Calculated properties

According to transition-state theory on RPBE with r2SCAN+rVV10's prefactor, one adsorbed Bi atom on an Zn(0001) substrate (remark: the same calculation in r2SCAN+rVV10 missed its lab check on barriers; only a scale, as the barrier is under 3 kT) has a hopping rate per path in the easiest direction at 250 °C of 1.4e+11 s⁻¹ and a hopping rate per path in the easiest direction at 400 °C of 2.3e+11 s⁻¹.

According to PW6B95-D3(BJ)//ωB97X-D3(BJ), the gas-phase formation of SiCl(NH2)3 and HCl from SiCl2(NH2)2 and NH3 by protonolysis (remark: the same calculation in ωB97M-V missed its lab check on activation energies; the saddle lies below the separated products) has a ΔH‡(298 K) relative to separated reactants on the singlet surface of 9.4 kJ/mol.

At the r2SCAN on HSE06 geometries level, the (V_Al–S_N) defect complex in wurtzite aluminum nitride (No. 186) (charge -1, spin 1/2, about C1 symmetry, nucleus: Al with 4 N at 1.87 to 1.89 Å, 1.89 Å from the atom with the most spin) (remark: the isotropic part lacks core polarization) shows a ²⁷Al Fermi contact coupling A_iso of -26.4 MHz and a ²⁷Al anisotropic hyperfine constant b (A∥ = a + 2b) of 1.07 MHz.

According to LAK on r2SCAN geometries, a Ga atom (bonded to 5 O; 3.78 Å from the defect) at an O vacancy holding one H (charge +1; as H on metal; the missing O was bonded to 2 In and 2 Ga; nearest metals Ga at 1.6 Å, In at 2.2 Å, In at 2.3 Å, Ga at 2.6 Å and Ga at 3.6 Å) in amorphous In-Ga oxide (In:Ga = 1:1) (remark: such values missed their lab check; a learned potential made the glass) has a ⁷¹Ga C_Q of -15.9 MHz.

At the optB86b-vdW on r2SCAN geometries level, lithium diffusing by the vacancy mechanism in NbN (niobium nitride) (No. 187) (substitutional on the Nb site, paired with V_Nb) (remark: not checked against measurements; activation energies built on it missed their lab check) shows a migration barrier within the (001) plane of 2.16 eV, an upper limit on the migration energy for diffusion in all three dimensions of 3.83 eV and a highest saddle-point energy for solute jumps, relative to the most stable solute–vacancy pair of 0.43 eV.

At the r2SCAN+rVV10 on r2SCAN geometries level, one impact of a neutral 50 eV Ar atom on bare a-Al2O3 surface (impacting along the normal, in-plane distances 0.83 Å from O (1.5 Å below the top) and 1.21 Å from Al (1.9 Å below the top), at 0 K, when the force on the projectile peaks) (remark: not checked against measurements; one trajectory, not a mean; a learned potential made the glass) shows a PE vs. resting slab + distant projectile of 15.13 eV.

At the r2SCAN+rVV10 level, the reaction H2(g) + Cl* → H* + HCl(g) (exchange with a surface group; the molecule's H atom bonds to the surface group's Cl atom, and the rest of the molecule stays on the surface) at a surface In atom on InP (001) (2x4 mixed-dimer reconstruction, otherwise clean) (H on an adjacent P, 2.77 nm² surface cell) shows a Bader charge of the reacting In atom at the transition state of 0.66 e and a Bader charge of the reacting Cl atom at the transition state of -0.64 e.

At the r²SCAN level, the (N_O–Al_In) defect complex in c-indium oxide (charge 0, C1 symmetry, atom: the defect's N, with 1 Al, 3 In and 2 O as neighbours) shows a largest wavenumber from the one-atom partial Hessian (rest of the lattice frozen) of 578 cm-1, an Einstein wavenumber along the intermediate principal axis (all other atoms fixed) of 441 cm-1 and a single-atom vibrational frequency in the softest direction with all other atoms frozen of 382 cm-1.

According to HSE, a Pt_Ga center in wurtzite gallium nitride (No. 186) (charge +2, spin 1/2, about Cs symmetry, nucleus: N with 3 Ga at 1.97 to 2.02 Å and 1 Pt at 1.98 Å, 1.98 Å from the atom with the most spin, mean of 2 alike) has an isotropic hyperfine parameter A_iso of ¹⁴N of 16.8 MHz, a dipolar hyperfine coupling T of ¹⁴N (A∥ = A_iso + 2T) of 10.9 MHz, a ¹⁴N quadrupole coupling constant e²qQ/h of 2.46 MHz, an asymmetry of the EFG tensor of 0.18, a site spin magnetisation (Voronoi-cell integration) of 0.196 electrons and an integrated s spin density inside the atomic PAW sphere of 0.008 electrons.

According to r2SCAN+rVV10, the reaction O-Zr(C5H5)(NMe2)2* + O → O-Zr(C5H5)(NMe2)(NMeCH2)* + OH (hydrogen abstraction by a radical; following O-H* + ZrCp(NMe2)3 → O-Zr(C5H5)(NMe2)2* + HNMe2; the grafted Zr is bonded to one O of the surface) on SiO2(101) (α-cristobalite, 4.9 single silanols/nm²) (1.63 nm² surface cell) has a position of the slab's highest filled level on the vacuum scale prior to the reaction step of -5.35 eV, an E_LUMO − E_vac of the slab before reaction of -1.30 eV, an ε_HOMO of the product slab relative to the vacuum level after removal of any volatile product of -3.67 eV and a slab LUMO energy relative to vacuum after the reaction step (any gaseous product removed) of -2.24 eV.

At the r2SCAN-D4/SMD//B3LYP-D4 level, the aqueous cleavage of the Sc-O bond of ScCl2(H2O)-OSc(OH)2(H2O) (a cluster model of Sc2O3) by H2O2 (keeping its O-O bond) (3 further explicit waters, etchant at 1 mol/L, a path on which the metal first binds the new group) (remark: this method missed its lab check; includes the metal's uptake of water; the metal may hold too few waters; forms with a further bridge, which can be much lower, were left out) shows a reactant-complex free energy at 25 °C, referenced to the free reactants of -79.1 kJ/mol, a Gibbs energy change at 25 °C from the separated reactants to the first intermediate (bond uncleaved, metal bearing a new group other than water) of -101.3 kJ/mol, a Gibbs energy of the 2nd intermediate with respect to the infinitely separated reactants at 25 °C (bond retained, new group other than water coordinated to the metal) of -116.4 kJ/mol, a Gibbs energy of the third transition state relative to the separated reactants (Sc-O forms, Sc-O breaks and H transfer, 25 °C) of -72.8 kJ/mol and a ΔG(separated reactants → product complex) at 25 °C of -99.3 kJ/mol.

According to r²SCAN, the (N_i–S_Si) defect complex in diamond cubic silicon (charge 0, Cs symmetry, local vibrational mode: the 3rd highest of 3) (remark: may depend on the cell's size and k-points) has a kinetic energy distribution (KED) fraction for one silicon atom 1.77 Å from the defect's nitrogen of 0.53, a kinetic energy distribution (KED) fraction for one silicon atom 1.74 Å from the defect's nitrogen of 0.18, a kinetic energy distribution (KED) fraction for one silicon atom 1.71 Å from the defect's nitrogen of 0.12 and a kinetic energy distribution (KED) fraction for the N atom in the defect of 0.10.

At the r2SCAN+rVV10 level, the removal of one surface atom as H2O(g) on HF-adsorbed rutile SnO2(110) (surface density 2.3 HF nm⁻², no preadsorbed species) (surface unit cell of 1.29 nm²) (remark: not checked against measurements; an upper bound; sensitive to the slab's thickness) shows a minimum removal energy over the sites sampled, any ligands coming from the surface of 3.89 eV.

According to ωB97M-V/SMD//B3LYP-D4, the second transition state (TS2) of Si–Sn bond oxidation by H2O2 in water, SiH2(OH)–SnH3 SiGeSn model cluster (3 further explicit waters, etchant at 1 mol/L, multistep oxidation; at this point: 2 H transfers) has a Wiberg bond order (WBO) of the silicon–tin bond to the leaving group of 0.86, a partial charge on the central Si from IAO population analysis of 0.85 e and a partial charge on the leaving tin from intrinsic atomic orbital analysis of 0.36 e.

At the r2SCAN+rVV10//rev-vdW-DF2 level, the reaction MoBr4(g) + NH3(g) → MoN(s) + 2 Br2(g) + 3/2 H2(g) (remark: this method missed its lab check, putting depositions too far uphill) shows a ΔE_el for the reaction of 3.14 eV, a Gibbs reaction energy at 200 °C, all gases at 1 bar each of 2.24 eV, a Gibbs reaction energy at 300 °C, all gases at 1 bar each of 2.12 eV and a Gibbs reaction energy at 400 °C, all gases at 1 bar each of 2.00 eV.

At the PBEsol at r2SCAN's lattice level, O on As's site next to interstitial H in zinc-blende GaAs (F-43m) (charge +2, Cs symmetry) shows a defect bond length d_O-H from a single-k-point calculation in the 64-site supercell of 0.987 Å.

At the ωB97X-D3(BJ) level, the gas-phase formation of Pt(CH3O)2F4 and HF from Pt(CH3O)F5 and CH3OH by protonolysis shows a r(Pt–O) for the bond formed in the first product of 1.94 Å, a first-product Mayer bond order for the newly created Pt–O bond of 0.78, a partial atomic charge (Hirshfeld) on Pt in product 1 of 0.80 e, a H–F internuclear separation for the new bond in the second-listed product of 0.93 Å and a Mayer's bond order for the new hydrogen-fluorine bond in the second-listed product of 0.97.

At the RPBE on r2SCAN geometries level, a Mn_Au center in AuAl2 (purple plague) (No. 225) (remark: not checked against measurements) shows a Mn impurity formation energy, referenced to bulk Mn and bulk Au of 1.71 eV.

At the ωB97M-V/SMD//B3LYP-D4 level, hydrolytic cleavage of the silicon–germanium bond of the SiGe model compound SiH3-GeH3 facilitated by aqueous NH3 (3 additional explicit water molecules, 1 M etchant, direct pathway without adduct formation) (remark: this method missed its lab check; the change with temperature is unreliable; ωB97M-V's barriers for Ge and SiGe are far above those from measured etch rates) shows an overall free-energy barrier ΔG‡ (80 °C, largest climb from the reactants or any earlier minimum) of 79.5 kJ/mol and a decadic logarithm of the Eyring–Polanyi rate per bond in s⁻¹ at 80 °C with etchant at 1 mol dm⁻³ of 1.1.

According to r²SCAN, Th diffusion along the Σ5 (310)[001] symmetric tilt grain boundary in fcc Ir (remark: this method missed its lab check) has an energy of the segregated solute minus that at its most stable site in bulk Ir of -3.96 eV.

According to r²SCAN, an O atom (bonded to 1 In and 3 Zn; 3.51 Å from the defect) at an O vacancy (charge 0; the missing O was bonded to 3 In; nearest metals In at 1.3 Å, In at 1.7 Å, In at 3.4 Å, Zn at 3.5 Å and In at 3.5 Å) in indium zinc oxide (amorphous, 2 In per 1 Zn) (remark: not checked against measurements; a learned potential made the glass; the structure isn't a minimum in HSE06; it may ionize in a larger cell; includes a lasting rearrangement of the glass; with the core hole its sign may differ) has an initial-state O 1s core-level binding energy shift relative to the O average in the defect-free film of 0.36 eV and an initial-state chemical shift of the O 1s XPS binding energy from the same atom's defect-free value of -0.09 eV.

According to LAK on r2SCAN geometries, an O atom (bonded to 1 In and 2 Ga at 1.83 to 2.30 Å) in indium gallium oxide (amorphous, 1 In per 5 Ga) (defect-free, melt-quenched sample 8) (remark: such values missed their lab check; a learned potential made the glass) has a ¹⁷O quadrupolar coupling constant C_Q of 6.06 MHz.

According to r²SCAN, nickel interstitial in amorphous Zr2Al2O7 (charge state +1, E_F at midgap, averaged over the lowest-energy site of each cell) (remark: not checked against measurements; a learned potential made the glass) has an incorporation energy with respect to bulk Ni of 1.04 eV and an insertion energy relative to an isolated Ni atom of -3.55 eV.

At the HSE06 ΔSCF on r2SCAN geometries level, the (V_O–Li_Mg) defect complex in rock-salt magnesium oxide (charge +1, atom: O with 5 Mg at 2.03 to 2.13 Å and 1 Li at 2.15 Å, 2.1 Å from the defect) (remark: such values missed their lab check) shows a binding-energy shift of the O 1s photoemission peak from its position in the defect-free material of 0.09 eV.

According to r2SCAN+rVV10//rev-vdW-DF2, the elementary step CH3OH* → CH3* + OH* on Mo(110) at an I precoverage of 6.2 nm⁻² (1.12 nm² surface supercell) (remark: the same calculation in rev-vdW-DF2 missed its lab check on clean surfaces' barriers; only an estimate, as no saddle converged) has an activation energy from the adsorbed reactant of 1.07 eV, an E_a of the reverse step, with the products adsorbed apart as the reference of 2.40 eV, a transition-state energy relative to the gas-phase reactant of 0.46 eV and a change in apparent activation energy relative to the clean surface, both measured from the gas phase of 0.28 eV.

At the PBEsol on r2SCAN geometries level, Zn on W's site in amorphous W50Si20N30 (mean over sites) (remark: not checked against measurements; a learned potential made the glass; only 2 sites gave a value; sites were chosen for an easy hop of the host's atom) shows an E_m into a neighbouring V_W of 0.22 eV.

According to r²SCAN, an O atom (bonded to 2 In and 1 Zn; 1.66 Å from the defect) at interstitial H (charge +1; as a hydroxyl; nearest metals Zn at 2.3 Å, Zn at 2.4 Å, In at 2.7 Å, Zn at 2.9 Å and Zn at 3.2 Å) in indium zinc oxide (amorphous, 1 In per 3 Zn) (remark: not checked against measurements; a learned potential made the glass; includes a lasting rearrangement of the glass; without the cell's charged background, about 0.2 eV higher per unit of positive charge; with the core hole its sign may differ) has an initial-state O 1s core-level binding energy shift relative to the O average in the defect-free film of -0.19 eV and an initial-state chemical shift of the O 1s XPS binding energy from the same atom's defect-free value of 0.13 eV.

At the r2SCAN on HSE06 geometries level, Ca on Hf's site next to interstitial Cu in monoclinic HfO2 (P21/c) (charge +2, spin 1/2, about C1 symmetry, nucleus: O with 3 Hf at 2.02 to 2.11 Å, 4.91 Å from the atom with the most spin) (remark: in a test radical the isotropic part was over 25% off the all-electron value) shows an isotropic ¹⁷O hyperfine constant A_iso of -5.28 MHz and an anisotropic part b of the ¹⁷O hyperfine interaction (A∥ = a_iso + 2b) of -5.36 MHz.

At the r2SCAN+rVV10 level, the reaction N-Si(NCO)3* + NH3 → N-Si(NCO)2(NH2)* + HNCO (co-reactant's ligand exchange; following N-H* + Si(NCO)4 → N-Si(NCO)3* + HNCO; the grafted Si is bonded to one NH of the surface) on β-Si3N4(0001) with respective NH2 and NH surface densities of 6.0 and 6.0 nm⁻² (1.50 nm² surface cell) (remark: this method missed its lab check on barriers; a higher saddle may lie on the way) shows a transition-state energy above the adsorbed reactants of 0.56 eV and an E_TS relative to the separated reactants of 0.15 eV.

According to RPBE//rev-vdW-DF2, NH3* on Ru(10-15) at an EtCp precoverage of 1.8 nm⁻² (1.69 nm² surface supercell) (remark: the same calculation in rev-vdW-DF2 missed its lab check on clean surfaces) has a ΔE_ads (negative for stable adsorption) of -0.27 eV.

According to HSE06 on r2SCAN geometries, an O atom (bonded to 3 Ga; 2.79 Å from the defect) at an O vacancy (charge 0; the missing O was bonded to 3 Ga and 1 Zn; nearest metals Ga at 1.4 Å, Ga at 1.8 Å, Zn at 2.6 Å, Ga at 2.8 Å and Ga at 3.5 Å) in gallium zinc oxide (amorphous, 5 Ga per 1 Zn) (remark: such values missed their lab check; a learned potential made the glass; includes a lasting rearrangement of the glass) has a ¹⁷O quadrupolar coupling constant C_Q of 6.36 MHz.

At the rev-vdW-DF2 level, CCHCHCHCC adsorbed on the Al/Ru-terminated RuAl(110) surface shows a shortest C–Ru bond length between adsorbate and surface of 1.88 Å, a shortest C–Al bond length between adsorbate and surface of 2.32 Å, a maximum C-C bond length within the adsorbate of 1.40 Å and a d_C–H of the adsorbed species of 1.09 Å.